We ran r2SCAN on CaGa2SiN4 in I-42m (at 12 GPa) and found that its lowest zone-centre optic mode frequency (negative when imaginary) is 206.2 cm-1, its average ε_∞ is 5.369, its static refractive index n(0) averaged over directions is 2.317 and its birefringence (n_e − n_o) is -0.085.
When Pb3Ge2Si in P3m1 is calculated with PBEsol (remark: metallic, and in good metals electrons carry most of the heat; the lattice part leaves out scattering by electrons, so may be too high), the lowest zone-centre optic mode frequency (negative when imaginary) is 27.05 cm-1, the κ_l,avg (300 K) is 12.47 W m-1 K-1, the lattice thermal conductivity perpendicular to the c axis at 300 K is 12.35 W m-1 K-1, the c-axis phonon thermal conductivity κ_ph at T = 300 K is 12.71 W m-1 K-1 and the orientation-averaged phonon thermal conductivity at 300 K for isotopically pure material is 12.73 W m-1 K-1.
We ran PET-MAD-S 1.6 (machine-learned potential) on NaLiSn2Cl6 in R3 and found that its lowest zone-centre optic mode frequency (negative when imaginary) is 44.50 cm-1.
We ran r2SCAN on Hg2Cd4S3Se3 in P3m1 (fixed Hg2Zn4S3Se3 cell) and found that its lowest zone-centre optic mode frequency (negative when imaginary) is -27.03 cm-1.